DFT results

crystal & case & method & remark & result \\
\hline
Cl dissociation step Mo((CH3)3CN)2Cl2* → Mo((CH3)3CN)2Cl* + Cl* on molybdenum(110) at an Zn precoverage of 14.3 nm⁻² & supercell area of 1.75 nm² & harmonic transition-state theory on rev-vdW-DF2 & this method missed its lab check on clean surfaces' barriers; an adsorbed state may be short-lived; may be too fast, as any rise to the separated fragments isn't counted & log10 of the forward rate constant in s⁻¹ at 200 °C 12.3; log10 of the forward rate constant in s⁻¹ at 300 °C 12.3; log10 of the forward rate constant in s⁻¹ at 400 °C 12.3 \\
the reaction Ti(CH3)Cl3* + Al* → Ti(CH3)Cl2* + AlCl* on Al-terminated γ-TiAl(110) precovered with 17.5 Al per nm² & 1.37 nm² cell & harmonic transition-state theory on RPBE//rev-vdW-DF2 & only an estimate, as no saddle converged; may be too fast, as any rise to the separated fragments isn't counted & 200 °C forward rate constant per site at unit coverages, log10(k/s⁻¹) 13.0; 300 °C forward rate constant per site at unit coverages, log10(k/s⁻¹) 12.9; 400 °C forward rate constant per site at unit coverages, log10(k/s⁻¹) 12.8 \\
the reaction Ru(acac)2(CO)2* → Ru(acac)2(CO)* + CO* on Al-terminated RuAl(100) precovered with 4.3 C2H5 per nm² & 1.61 nm² cell, acac: acetylacetonate & harmonic transition-state theory on rev-vdW-DF2 & this method missed its lab check on clean surfaces' barriers; may be too fast, as any rise to the separated fragments isn't counted & log10 of the forward rate constant in s⁻¹ at 200 °C -10.2; log10 of the forward rate constant in s⁻¹ at 300 °C -6.2; log10 of the forward rate constant in s⁻¹ at 400 °C -3.4; log10 of the reactive sticking coefficient at 300 °C, neglecting site blocking by the layer -14.5 \\
reaction Rh(acac)(CO)2* + O* → Rh(CO)2* + CH3C(O)2CHC(CH3)O* on Rh(100) & acac: acetylacetonate & harmonic transition-state theory on r2SCAN+rVV10//rev-vdW-DF2 & the same calculation in rev-vdW-DF2 missed its lab check on barriers; only an estimate, as no saddle converged & 200 °C forward rate constant per site at unit coverages, log10(k/s⁻¹) -16.5; 300 °C forward rate constant per site at unit coverages, log10(k/s⁻¹) -11.3; 400 °C forward rate constant per site at unit coverages, log10(k/s⁻¹) -7.7; lg(k_rev/s⁻¹) at 300 °C, site-normalised, unit coverages -3.8 \\
the reaction cyclo[C(CHO)CHCHCHCH]* → cyclo[C(CO)CHCHCHCH]* + H* on Ir(100) & - & harmonic transition-state theory on RPBE//rev-vdW-DF2 & - & log10 of the forward rate constant in s⁻¹ at 200 °C 6.6; log10 of the forward rate constant in s⁻¹ at 300 °C 7.7; log10 of the forward rate constant in s⁻¹ at 400 °C 8.5; lg(k_rev/s⁻¹) at 300 °C, site-normalised, unit coverages 3.0 \\
reaction Ru(Me-amd)2(CO)2* → Ru(Me-amd)2(CO)* + CO* on Ru(0001) precovered with 10.1 H per nm² & 1.59 nm² cell, Me-amd: N,N'-dimethylacetamidinate & harmonic transition-state theory on r2SCAN+rVV10//rev-vdW-DF2 & the same calculation in rev-vdW-DF2 missed its lab check on clean surfaces' barriers; the search may have missed a lower arrangement of the layer; may be too fast, as any rise to the separated fragments isn't counted & log10 of the forward rate constant in s⁻¹ at 400 °C 10.0 \\
reaction Ni(iPr-dad)2* → Ni(iPr-dad)* + iPr-dad* on Ni/Si-terminated NiSi(111) precovered with 3.9 Cl per nm² & 1.54 nm² cell, iPr-dad: 1,4-diisopropyl-1,4-diazabutadiene & harmonic transition-state theory on optB88-vdW//rev-vdW-DF2 & the same calculation in rev-vdW-DF2 missed its lab check on clean surfaces' barriers; includes a transfer of charge that depends on the cell, and is probably overstated; the search may have missed a lower arrangement of the layer; may be too fast, as any rise to the separated fragments isn't counted & log10 of the forward rate constant in s⁻¹ at 200 °C -3.6; log10 of the forward rate constant in s⁻¹ at 300 °C -0.5; log10 of the forward rate constant in s⁻¹ at 400 °C 1.6 \\
reaction CoCl2* + H* -> CoCl* + HCl* on silicon-terminated CoSi2(111) precovered with 10.8 H/nm² & supercell area of 1.12 nm² & harmonic transition-state theory on r2SCAN+rVV10//rev-vdW-DF2 & the same calculation in rev-vdW-DF2 missed its lab check on clean surfaces' barriers; the layer rearranges into a higher form than its reference, and a lower one may exist; the barrier may be too low, as DFT didn't follow the whole path & 200 °C forward rate constant per site at unit coverages, log10(k/s⁻¹) -1.4; 300 °C forward rate constant per site at unit coverages, log10(k/s⁻¹) 1.2; 400 °C forward rate constant per site at unit coverages, log10(k/s⁻¹) 3.1; lg(k_rev/s⁻¹) at 300 °C, site-normalised, unit coverages 9.4 \\